DFT results

crystal	space group	case	theory	remark	energy of formation [eV]
Sn2Ge3Si3	Pm	neutral Si interstitial, 32-atom cell, from the pure elements	DFT-LDA	doubtful: it includes the strain energy of another functional's geometry	2.1
CaTi₄P₆O₂₄	R3̄, rhombohedral	Tiᵢ×, 35-atom cell, chemical potentials of the pure elements	PET-OMat-S (machine-learned potential)	-	-0.5
WS₂	-	Va_S× in a sheet, +1.2% in-plane biaxial strain, 36-atom supercell, W-rich conditions	PET-OMAD-S+D3(BJ) (machine-learned potential)	-	2.3
Cu₂Al₃	P3̄m1, trigonal	Al_Cu×, 30-atom supercell, Al-rich conditions	AM05	doubtful: it includes the strain energy of another functional's geometry	1.3